Calculated properties

GaGeO₃ (#162)
functional: a calculation of effective masses (r²SCAN on HSE06's structure, without spin-orbit coupling)
vertical energy spacing from the valence band edge to the next band below: 1.01 eV

KTi4N5 (R-3m)
functional: r2SCAN meta-GGA
average volume per atom: 10.8 Å^3/atom

Cs₂AgVS₄ (#70)
functional: r²SCAN+rVV10
modulus of elasticity in shear: 7 GPa
Young's modulus of elasticity: 19 GPa

BiO₂ (#15), (110) surface, atoms: as cut, against: InP
functional: band alignment in G0W0 (on r²SCAN's bands)
E_vac − E_VBM at the G0W0 level: 6.49 eV
G0W0 electron affinity: 4.34 eV
E_CBM − E_CBM(InP) at the G₀W₀ level: 0.20 eV
G0W0 valence band offset (hole barrier) from InP: 0.50 eV
minimum carrier injection barrier from InP in G0W0: 0.20 eV

V₇₂ZnGe₂₃N₂₄ (#42)
functional: r2SCAN meta-GGA
enthalpy of formation: -0.80 eV atom⁻¹

YMoO₃ (#62), bands: r2scan
functional: r2SCAN meta-GGA
W (frontier d-orbital bandwidth): 2.22 eV
magnitude of the largest tight-binding hopping matrix element of the frontier d bands: 0.292 eV
spread in frontier d-orbital energies εd: 0.23 eV

PtTl (P63/mmc), (10-10) surface
functional: RPBE
specific surface energy: 0.41 J/m2

wolframite-type ScTaO₄ (#13)
functional: PBE0
calculated Eg: 6.61 eV